First-principles data

When MgGa2PbN4 in I-42m (on the lattice of MgGa2SnN4) is calculated with PBEsol, the lowest ω_opt(Γ) (< 0 if imaginary) is 135.4 cm-1. When YNb2Ge2 in I4/mmm (on the lattice of YV2Ge2) is calculated with PET-OMat-S (machine-learned potential), the lowest ω_opt(Γ) (< 0 if imaginary) is 158.0 cm-1.